Computed values

C13H9ClN2O2 in P21; r2SCAN+rVV10 shifted to the HSE06 gap; direct optical absorption onset E_onset at 1 μm⁻¹: 2.96 eV; computed absorption onset relative to the band gap: 0.12 eV; direct optical absorption onset E_onset at 10 μm⁻¹: 3.05 eV; direct contribution to the absorption coefficient at 589 nm: 0.00 per μm; ideal PCE at 0.5 μm absorber thickness (direct transitions only): 4.9 %
monoclinic PuSnCl5 in P2_1/m; r2SCAN+rVV10 shifted to the HSE06 gap; direct optical absorption onset E_onset at 1 μm⁻¹: 3.22 eV; computed absorption onset relative to the band gap: 0.01 eV; direct optical absorption onset E_onset at 10 μm⁻¹: 5.83 eV; direct contribution to the absorption coefficient at 589 nm: 0.00 per μm; ideal PCE at 0.5 μm absorber thickness (direct transitions only): 2.4 %
C26H22N4O2 in P-1; r2SCAN+rVV10 shifted to the HSE06 gap; direct optical absorption onset E_onset at 1 μm⁻¹: 2.85 eV; computed absorption onset relative to the band gap: 0.01 eV; direct optical absorption onset E_onset at 10 μm⁻¹: 4.44 eV; direct contribution to the absorption coefficient at 589 nm: 0.00 per μm; ideal PCE at 0.5 μm absorber thickness (direct transitions only): 2.7 %
orthorhombic LuScS2Cl2 in Pmm2; r2SCAN+rVV10 shifted to the HSE06 gap; direct optical absorption onset E_onset at 1 μm⁻¹: 3.66 eV; computed absorption onset relative to the band gap: 0.46 eV; direct optical absorption onset E_onset at 10 μm⁻¹: 3.99 eV; direct contribution to the absorption coefficient at 589 nm: 0.00 per μm; ideal PCE at 0.5 μm absorber thickness (direct transitions only): 0.9 %
monoclinic GeSi2O6 in C2/c; r2SCAN shifted to the HSE06 gap; direct optical absorption onset E_onset at 1 μm⁻¹: 7.28 eV; computed absorption onset relative to the band gap: 0.65 eV; direct optical absorption onset E_onset at 10 μm⁻¹: 8.09 eV; direct contribution to the absorption coefficient at 589 nm: 0.00 per μm; ideal PCE at 0.5 μm absorber thickness (direct transitions only): 0.0 %
hexagonal LiMg2OsH7 in P6_3/mmc; r2SCAN shifted to the HSE06 gap; direct optical absorption onset E_onset at 1 μm⁻¹: 4.85 eV; computed absorption onset relative to the band gap: 0.27 eV; direct optical absorption onset E_onset at 10 μm⁻¹: 5.09 eV; direct contribution to the absorption coefficient at 589 nm: 0.00 per μm; ideal PCE at 0.5 μm absorber thickness (direct transitions only): 0.0 %
monoclinic C4H6CoO6 in P2_1/c; r2SCAN+U+rVV10 shifted to the HSE06 gap; direct optical absorption onset E_onset at 1 μm⁻¹: 5.82 eV; computed absorption onset relative to the band gap: 1.06 eV; direct optical absorption onset E_onset at 10 μm⁻¹: 6.03 eV; direct contribution to the absorption coefficient at 589 nm: 0.00 per μm; ideal PCE at 0.5 μm absorber thickness (direct transitions only): 0.0 %
orthorhombic CaY2O4 in Cmcm; r2SCAN shifted to the HSE06 gap; direct optical absorption onset E_onset at 1 μm⁻¹: 5.21 eV; computed absorption onset relative to the band gap: 0.49 eV; direct optical absorption onset E_onset at 10 μm⁻¹: 5.89 eV; direct contribution to the absorption coefficient at 589 nm: 0.00 per μm; ideal PCE at 0.5 μm absorber thickness (direct transitions only): 0.0 %
C24H20N4O4 in P-1; r2SCAN+rVV10 shifted to the HSE06 gap; direct optical absorption onset E_onset at 1 μm⁻¹: 3.16 eV; computed absorption onset relative to the band gap: 0.04 eV; direct optical absorption onset E_onset at 10 μm⁻¹: 3.23 eV; direct contribution to the absorption coefficient at 589 nm: 0.00 per μm; ideal PCE at 0.5 μm absorber thickness (direct transitions only): 2.9 %
monoclinic C8H19AlCl2N2 in P2_1; r2SCAN+rVV10 shifted to the HSE06 gap; direct optical absorption onset E_onset at 1 μm⁻¹: 5.68 eV; computed absorption onset relative to the band gap: 0.29 eV; direct optical absorption onset E_onset at 10 μm⁻¹: 7.94 eV; direct contribution to the absorption coefficient at 589 nm: 0.00 per μm; ideal PCE at 0.5 μm absorber thickness (direct transitions only): 0.0 %
monoclinic FrGdW2O8 in C2/c; r2SCAN+U shifted to the HSE06 gap; direct optical absorption onset E_onset at 1 μm⁻¹: 5.06 eV; computed absorption onset relative to the band gap: 0.15 eV; direct optical absorption onset E_onset at 10 μm⁻¹: 5.25 eV; direct contribution to the absorption coefficient at 589 nm: 0.00 per μm; ideal PCE at 0.5 μm absorber thickness (direct transitions only): 0.0 %
orthorhombic Na2GeOSe2 in Cmc2_1; r2SCAN shifted to the HSE06 gap; direct optical absorption onset E_onset at 1 μm⁻¹: 3.22 eV; computed absorption onset relative to the band gap: 0.47 eV; direct optical absorption onset E_onset at 10 μm⁻¹: 3.75 eV; direct contribution to the absorption coefficient at 589 nm: 0.00 per μm; ideal PCE at 0.5 μm absorber thickness (direct transitions only): 2.3 %
Na3LiCe2O6 in C2/m; r2SCAN shifted to the HSE06 gap; direct optical absorption onset E_onset at 1 μm⁻¹: 4.59 eV; computed absorption onset relative to the band gap: 0.27 eV; direct optical absorption onset E_onset at 10 μm⁻¹: 4.76 eV; direct contribution to the absorption coefficient at 589 nm: 0.00 per μm; ideal PCE at 0.5 μm absorber thickness (direct transitions only): 0.0 %
hexagonal CsNpO2(CO3) in P6_3/mmc; r2SCAN shifted to the HSE06 gap; direct optical absorption onset E_onset at 1 μm⁻¹: 4.85 eV; computed absorption onset relative to the band gap: 0.80 eV; direct optical absorption onset E_onset at 10 μm⁻¹: 7.62 eV; direct contribution to the absorption coefficient at 589 nm: 0.00 per μm; ideal PCE at 0.5 μm absorber thickness (direct transitions only): 0.0 %
RbMgPO4·6H2O in Pmn21; r2SCAN+rVV10 shifted to the HSE06 gap; direct optical absorption onset E_onset at 1 μm⁻¹: 7.97 eV; computed absorption onset relative to the band gap: 1.28 eV; direct optical absorption onset E_onset at 10 μm⁻¹: 8.42 eV; direct contribution to the absorption coefficient at 589 nm: 0.00 per μm; ideal PCE at 0.5 μm absorber thickness (direct transitions only): 0.0 %
Sr3P2S8 in R-3c; r2SCAN+rVV10 shifted to the HSE06 gap; direct optical absorption onset E_onset at 1 μm⁻¹: 4.05 eV; computed absorption onset relative to the band gap: 0.15 eV; direct optical absorption onset E_onset at 10 μm⁻¹: 4.58 eV; direct contribution to the absorption coefficient at 589 nm: 0.00 per μm; ideal PCE at 0.5 μm absorber thickness (direct transitions only): 0.0 %
hexagonal gallium(III) sulfide (Ga2S3) in P6_122; r2SCAN shifted to the HSE06 gap; direct optical absorption onset E_onset at 1 μm⁻¹: 3.55 eV; computed absorption onset relative to the band gap: 0.51 eV; direct optical absorption onset E_onset at 10 μm⁻¹: 4.18 eV; direct contribution to the absorption coefficient at 589 nm: 0.00 per μm; ideal PCE at 0.5 μm absorber thickness (direct transitions only): 1.9 %
tetragonal Li2CaPuF8 in I-4; r2SCAN shifted to the HSE06 gap; direct optical absorption onset E_onset at 1 μm⁻¹: 4.15 eV; computed absorption onset relative to the band gap: 0.02 eV; direct optical absorption onset E_onset at 10 μm⁻¹: 6.25 eV; direct contribution to the absorption coefficient at 589 nm: 0.00 per μm; ideal PCE at 0.5 μm absorber thickness (direct transitions only): 0.0 %
Ca2MnWN4 in Pmn21; r2SCAN shifted to the HSE06 gap; direct optical absorption onset E_onset at 1 μm⁻¹: 3.17 eV; computed absorption onset relative to the band gap: 0.11 eV; direct optical absorption onset E_onset at 10 μm⁻¹: 3.24 eV; direct contribution to the absorption coefficient at 589 nm: 0.00 per μm; ideal PCE at 0.5 μm absorber thickness (direct transitions only): 2.9 %
orthorhombic RbGdMnO3 in Cmcm; r2SCAN+U shifted to the HSE06 gap; direct optical absorption onset E_onset at 1 μm⁻¹: 3.33 eV; computed absorption onset relative to the band gap: 0.59 eV; direct optical absorption onset E_onset at 10 μm⁻¹: 4.65 eV; direct contribution to the absorption coefficient at 589 nm: 0.00 per μm; ideal PCE at 0.5 μm absorber thickness (direct transitions only): 1.6 %
rhombohedral Rb6SnCl8 in R-3; r2SCAN+rVV10 shifted to the HSE06 gap; direct optical absorption onset E_onset at 1 μm⁻¹: 4.77 eV; computed absorption onset relative to the band gap: 0.05 eV; direct optical absorption onset E_onset at 10 μm⁻¹: 4.77 eV; direct contribution to the absorption coefficient at 589 nm: 0.00 per μm; ideal PCE at 0.5 μm absorber thickness (direct transitions only): 0.0 %
monoclinic Li2CoSnO4 in P2/m; r2SCAN+U shifted to the HSE06 gap; direct optical absorption onset E_onset at 1 μm⁻¹: 4.55 eV; computed absorption onset relative to the band gap: 1.11 eV; direct optical absorption onset E_onset at 10 μm⁻¹: 5.34 eV; direct contribution to the absorption coefficient at 589 nm: 0.00 per μm; ideal PCE at 0.5 μm absorber thickness (direct transitions only): 0.0 %
CaMgGe2O6 in C2/c; r2SCAN shifted to the HSE06 gap; direct optical absorption onset E_onset at 1 μm⁻¹: 5.37 eV; computed absorption onset relative to the band gap: 0.20 eV; direct optical absorption onset E_onset at 10 μm⁻¹: 6.19 eV; direct contribution to the absorption coefficient at 589 nm: 0.00 per μm; ideal PCE at 0.5 μm absorber thickness (direct transitions only): 0.0 %
monoclinic KNpN2 in C2/m; r2SCAN shifted to the HSE06 gap; direct optical absorption onset E_onset at 1 μm⁻¹: 2.95 eV; computed absorption onset relative to the band gap: 0.11 eV; direct optical absorption onset E_onset at 10 μm⁻¹: 2.97 eV; direct contribution to the absorption coefficient at 589 nm: 0.00 per μm; ideal PCE at 0.5 μm absorber thickness (direct transitions only): 5.0 %
tetragonal KTlUO4 in I4mm; r2SCAN shifted to the HSE06 gap; direct optical absorption onset E_onset at 1 μm⁻¹: 3.98 eV; computed absorption onset relative to the band gap: 0.32 eV; direct optical absorption onset E_onset at 10 μm⁻¹: 4.58 eV; direct contribution to the absorption coefficient at 589 nm: 0.00 per μm; ideal PCE at 0.5 μm absorber thickness (direct transitions only): 0.1 %
triclinic Sr4Nb3O10(PO4) in P1; r2SCAN shifted to the HSE06 gap; direct optical absorption onset E_onset at 1 μm⁻¹: 4.23 eV; computed absorption onset relative to the band gap: 0.66 eV; direct optical absorption onset E_onset at 10 μm⁻¹: 5.29 eV; direct contribution to the absorption coefficient at 589 nm: 0.00 per μm; ideal PCE at 0.5 μm absorber thickness (direct transitions only): 0.0 %
tetragonal Mg30ZnCoO32 in P4/mmm; r2SCAN+U shifted to the HSE06 gap; direct optical absorption onset E_onset at 1 μm⁻¹: 6.39 eV; computed absorption onset relative to the band gap: 1.66 eV; direct optical absorption onset E_onset at 10 μm⁻¹: 6.77 eV; direct contribution to the absorption coefficient at 589 nm: 0.00 per μm; ideal PCE at 0.5 μm absorber thickness (direct transitions only): 0.0 %
triclinic KLi2SiF8 in P-1; r2SCAN shifted to the HSE06 gap; direct optical absorption onset E_onset at 1 μm⁻¹: 4.47 eV; computed absorption onset relative to the band gap: 0.17 eV; direct optical absorption onset E_onset at 10 μm⁻¹: 5.38 eV; direct contribution to the absorption coefficient at 589 nm: 0.00 per μm; ideal PCE at 0.5 μm absorber thickness (direct transitions only): 0.0 %
triclinic Li5VO4 in P-1; r2SCAN+U shifted to the HSE06 gap; direct optical absorption onset E_onset at 1 μm⁻¹: 3.23 eV; computed absorption onset relative to the band gap: 0.06 eV; direct optical absorption onset E_onset at 10 μm⁻¹: 5.31 eV; direct contribution to the absorption coefficient at 589 nm: 0.00 per μm; ideal PCE at 0.5 μm absorber thickness (direct transitions only): 0.9 %
RaPu(PO4)2 in C2/c; r2SCAN shifted to the HSE06 gap; direct optical absorption onset E_onset at 1 μm⁻¹: 3.31 eV; computed absorption onset relative to the band gap: 0.05 eV; direct optical absorption onset E_onset at 10 μm⁻¹: 4.37 eV; direct contribution to the absorption coefficient at 589 nm: 0.00 per μm; ideal PCE at 0.5 μm absorber thickness (direct transitions only): 2.0 %
trigonal AgNiInF6 in P-31c; r2SCAN+U shifted to the HSE06 gap; direct optical absorption onset E_onset at 1 μm⁻¹: 4.35 eV; computed absorption onset relative to the band gap: 0.61 eV; direct optical absorption onset E_onset at 10 μm⁻¹: 5.41 eV; direct contribution to the absorption coefficient at 589 nm: 0.00 per μm; ideal PCE at 0.5 μm absorber thickness (direct transitions only): 0.0 %
rhombohedral CaIn2TiO6 in R3; r2SCAN shifted to the HSE06 gap; direct optical absorption onset E_onset at 1 μm⁻¹: 4.43 eV; computed absorption onset relative to the band gap: 0.12 eV; direct optical absorption onset E_onset at 10 μm⁻¹: 4.76 eV; direct contribution to the absorption coefficient at 589 nm: 0.00 per μm; ideal PCE at 0.5 μm absorber thickness (direct transitions only): 0.0 %